Calculated properties

| formula | system | functional | shortest Cl-W bond length between adsorbate and surface [Å] |
|---|---|---|---|
| ClF3 on θ = 0.5 ML O (threefold hollows, 2×1) on W(110) | coverage 0.88 per nm², reacted: split into Cl (on W) and 3 × F (on W), 3 Cl-F bonds opened | rev-vdW-DF2 | 2.48 |